crystal  space group  expt.  functional  remark  result
CaZrSi2O7  C2  -  r2SCAN meta-GGA  -  maximum phonon wavenumber 1103 cm^-1; highest long-wavelength LO phonon frequency ωLO 1103 cm^-1; mean phonon frequency 461 cm^-1; Debye temperature ΘD based on the mean phonon frequency ⟨ω⟩ 885 K; widest gap in the phonon density of states 148 cm^-1; zero-point energy 85.8 meV/atom
LuCuO2  P63/mmc  -  r2SCAN meta-GGA  -  maximum phonon wavenumber 743 cm^-1; mean phonon frequency 297 cm^-1; Debye temperature ΘD based on the mean phonon frequency ⟨ω⟩ 570 K; widest gap in the phonon density of states 111 cm^-1; zero-point energy 55.2 meV/atom; cv at 298 K 0.300 J/(g K)
Sr2FeF7  P21/c  -  r2SCAN+U  -  maximum phonon wavenumber 507 cm^-1; highest long-wavelength LO phonon frequency ωLO 507 cm^-1; mean phonon frequency 252 cm^-1; Debye temperature ΘD based on the mean phonon frequency ⟨ω⟩ 483 K; widest gap in the phonon density of states 0 cm^-1; zero-point energy 46.8 meV/atom
Ca2YMoO6  P21/c  -  r2SCAN+U  -  maximum phonon wavenumber 766 cm^-1; mean phonon frequency 321 cm^-1; Debye temperature ΘD based on the mean phonon frequency ⟨ω⟩ 616 K; widest gap in the phonon density of states 95 cm^-1; zero-point energy 59.7 meV/atom; cv at 298 K 0.554 J/(g K)
alpha-Co2P2O7  -  -  r2SCAN+U  -  maximum phonon wavenumber 1235 cm^-1; highest long-wavelength LO phonon frequency ωLO 1233 cm^-1; mean phonon frequency 487 cm^-1; Debye temperature ΘD based on the mean phonon frequency ⟨ω⟩ 934 K; widest gap in the phonon density of states 189 cm^-1; zero-point energy 90.6 meV/atom
AgCu2TaS4  P-42m  -  r2SCAN meta-GGA  -  maximum phonon wavenumber 414 cm^-1; mean phonon frequency 198 cm^-1; Debye temperature ΘD based on the mean phonon frequency ⟨ω⟩ 380 K; widest gap in the phonon density of states 124 cm^-1; zero-point energy 36.9 meV/atom; cv at 298 K 0.333 J/(g K)
Cs3Nb2Br9  P63/mmc  -  r2SCAN+rVV10  -  maximum phonon wavenumber 284 cm^-1; mean phonon frequency 107 cm^-1; Debye temperature ΘD based on the mean phonon frequency ⟨ω⟩ 206 K; widest gap in the phonon density of states 17 cm^-1; zero-point energy 20.0 meV/atom; cv at 298 K 0.260 J/(g K)
Ba2Cu3RhF12  R-3m  -  r2SCAN meta-GGA  may be too low, without LO-TO splitting  maximum phonon wavenumber 570 cm^-1
ordered Sc4.5Al1.5N  P-3m1  -  r2SCAN meta-GGA  -  maximum phonon wavenumber 491 cm^-1; mean phonon frequency 242 cm^-1; Debye temperature ΘD based on the mean phonon frequency ⟨ω⟩ 464 K; widest gap in the phonon density of states 110 cm^-1; zero-point energy 45.0 meV/atom; cv at 298 K 0.599 J/(g K)
Cu2SiSe3  Cmc21  -  r2SCAN meta-GGA  -  maximum phonon wavenumber 449 cm^-1; highest long-wavelength LO phonon frequency ωLO 444 cm^-1; mean phonon frequency 176 cm^-1; Debye temperature ΘD based on the mean phonon frequency ⟨ω⟩ 338 K; widest gap in the phonon density of states 89 cm^-1; zero-point energy 32.8 meV/atom
Ge3SiO8  P3221  -  r2SCAN meta-GGA  -  maximum phonon wavenumber 1090 cm^-1; highest long-wavelength LO phonon frequency ωLO 1090 cm^-1; mean phonon frequency 463 cm^-1; Debye temperature ΘD based on the mean phonon frequency ⟨ω⟩ 888 K; widest gap in the phonon density of states 159 cm^-1; zero-point energy 86.1 meV/atom
Ca10V3O12(PO4)3F2  P-6  -  r2SCAN meta-GGA  -  maximum phonon wavenumber 1120 cm^-1; mean phonon frequency 400 cm^-1; Debye temperature ΘD based on the mean phonon frequency ⟨ω⟩ 768 K; widest gap in the phonon density of states 218 cm^-1; zero-point energy 74.4 meV/atom; cv at 298 K 0.716 J/(g K)
PbO2  I41/amd  -  r2SCAN meta-GGA  may be too low, without LO-TO splitting  maximum phonon wavenumber 646 cm^-1
Pt2Al3  P-3m1  -  r2SCAN meta-GGA  -  maximum phonon wavenumber 402 cm^-1; mean phonon frequency 212 cm^-1; Debye temperature ΘD based on the mean phonon frequency ⟨ω⟩ 407 K; widest gap in the phonon density of states 12 cm^-1; zero-point energy 39.4 meV/atom; cv at 298 K 0.239 J/(g K)
Ag(O2)F  Cmcm  -  r2SCAN+rVV10  -  maximum phonon wavenumber 1500 cm^-1
triclinic Mg2V2O7  -  -  r2SCAN meta-GGA  -  maximum phonon wavenumber 1052 cm^-1; highest long-wavelength LO phonon frequency ωLO 1051 cm^-1; mean phonon frequency 412 cm^-1; Debye temperature ΘD based on the mean phonon frequency ⟨ω⟩ 790 K; widest gap in the phonon density of states 126 cm^-1; zero-point energy 76.6 meV/atom
quartz-type GaAsO4  -  -  r2SCAN meta-GGA  -  maximum phonon wavenumber 963 cm^-1; highest long-wavelength LO phonon frequency ωLO 963 cm^-1; mean phonon frequency 420 cm^-1; Debye temperature ΘD based on the mean phonon frequency ⟨ω⟩ 805 K; widest gap in the phonon density of states 267 cm^-1; zero-point energy 78.1 meV/atom
La3Ga5TaO14  P321  -  r2SCAN meta-GGA  has imaginary modes; may be too low, without LO-TO splitting  maximum phonon wavenumber 729 cm^-1
AuSiF6  P-1  -  r2SCAN+rVV10  -  maximum phonon wavenumber 912 cm^-1; highest long-wavelength LO phonon frequency ωLO 912 cm^-1; mean phonon frequency 352 cm^-1; Debye temperature ΘD based on the mean phonon frequency ⟨ω⟩ 675 K; widest gap in the phonon density of states 82 cm^-1; zero-point energy 65.4 meV/atom
Ag3AsO4  P-43n  -  r2SCAN meta-GGA  has imaginary modes; may be too low, without LO-TO splitting  maximum phonon wavenumber 784 cm^-1
Mo6Co7  R-3m  -  r2SCAN meta-GGA  -  maximum phonon wavenumber 341 cm^-1; mean phonon frequency 186 cm^-1; Debye temperature ΘD based on the mean phonon frequency ⟨ω⟩ 357 K; widest gap in the phonon density of states 0 cm^-1; zero-point energy 34.6 meV/atom; cv at 298 K 0.305 J/(g K)
NaBaP3O9  P212121  -  r2SCAN meta-GGA  -  maximum phonon wavenumber 1324 cm^-1; highest long-wavelength LO phonon frequency ωLO 1324 cm^-1; mean phonon frequency 488 cm^-1; Debye temperature ΘD based on the mean phonon frequency ⟨ω⟩ 937 K; widest gap in the phonon density of states 99 cm^-1; zero-point energy 90.8 meV/atom
CuScS2  Pnma  -  r2SCAN meta-GGA  -  maximum phonon wavenumber 397 cm^-1; highest long-wavelength LO phonon frequency ωLO 397 cm^-1; mean phonon frequency 205 cm^-1; Debye temperature ΘD based on the mean phonon frequency ⟨ω⟩ 393 K; widest gap in the phonon density of states 0 cm^-1; zero-point energy 38.1 meV/atom
Mn2AlCr3S8  R-3m  -  r2SCAN meta-GGA  -  maximum phonon wavenumber 402 cm^-1; highest long-wavelength LO phonon frequency ωLO 398 cm^-1; mean phonon frequency 249 cm^-1; Debye temperature ΘD based on the mean phonon frequency ⟨ω⟩ 477 K; widest gap in the phonon density of states 0 cm^-1; zero-point energy 46.3 meV/atom
Ca10(O2)(PO4)6  P-3  -  r2SCAN meta-GGA  -  maximum phonon wavenumber 1141 cm^-1; highest long-wavelength LO phonon frequency ωLO 1141 cm^-1; mean phonon frequency 444 cm^-1; Debye temperature ΘD based on the mean phonon frequency ⟨ω⟩ 852 K; widest gap in the phonon density of states 214 cm^-1; zero-point energy 82.6 meV/atom
KAs4O6I  P6/mmm  -  r2SCAN+rVV10  -  maximum phonon wavenumber 792 cm^-1; mean phonon frequency 309 cm^-1; Debye temperature ΘD based on the mean phonon frequency ⟨ω⟩ 593 K; widest gap in the phonon density of states 199 cm^-1; zero-point energy 57.5 meV/atom; cv at 298 K 0.424 J/(g K)
cubic BaSnO3  Pm-3m  Debye temperature 497 K (single crystal, calorimetric, flux-grown, undoped)  r2SCAN meta-GGA  -  maximum phonon wavenumber 754 cm^-1; highest long-wavelength LO phonon frequency ωLO 710 cm^-1; mean phonon frequency 291 cm^-1; Debye temperature ΘD based on the mean phonon frequency ⟨ω⟩ 559 K; widest gap in the phonon density of states 66 cm^-1; zero-point energy 54.2 meV/atom
CsNaHfO3  Cmcm  -  r2SCAN meta-GGA  -  maximum phonon wavenumber 744 cm^-1; highest long-wavelength LO phonon frequency ωLO 744 cm^-1; mean phonon frequency 270 cm^-1; Debye temperature ΘD based on the mean phonon frequency ⟨ω⟩ 517 K; widest gap in the phonon density of states 52 cm^-1; zero-point energy 50.1 meV/atom
quartz-type BAsO4  P3121  -  r2SCAN meta-GGA  -  maximum phonon wavenumber 1130 cm^-1; highest long-wavelength LO phonon frequency ωLO 1130 cm^-1; mean phonon frequency 550 cm^-1; Debye temperature ΘD based on the mean phonon frequency ⟨ω⟩ 1055 K; widest gap in the phonon density of states 169 cm^-1; zero-point energy 102.3 meV/atom
CuNb2O6  P-1  -  r2SCAN meta-GGA  -  maximum phonon wavenumber 903 cm^-1; highest long-wavelength LO phonon frequency ωLO 903 cm^-1; mean phonon frequency 377 cm^-1; Debye temperature ΘD based on the mean phonon frequency ⟨ω⟩ 724 K; widest gap in the phonon density of states 0 cm^-1; zero-point energy 70.2 meV/atom
AgHgCl4  P21/c  -  r2SCAN+rVV10  may be too low, without LO-TO splitting  maximum phonon wavenumber 339 cm^-1
CrO3  P21/c  -  r2SCAN+rVV10  -  maximum phonon wavenumber 1112 cm^-1; highest long-wavelength LO phonon frequency ωLO 1112 cm^-1; mean phonon frequency 437 cm^-1; Debye temperature ΘD based on the mean phonon frequency ⟨ω⟩ 837 K; widest gap in the phonon density of states 157 cm^-1; zero-point energy 81.2 meV/atom